Calculated properties

- rock-salt BaO with 2 Ca for Ba in 16 formula units, one quasi-random cell, stress-free, space group Fmm2, pseudocubic axes a ≤ b ≤ c: DFT (PBEsol) (remark: the same calculation in PBEsol on the r2SCAN+rVV10 structure missed its lab check) ε_∞ along a 4.30, high-frequency dielectric constant along b 4.30, electronic (ion-clamped) permittivity along c 4.26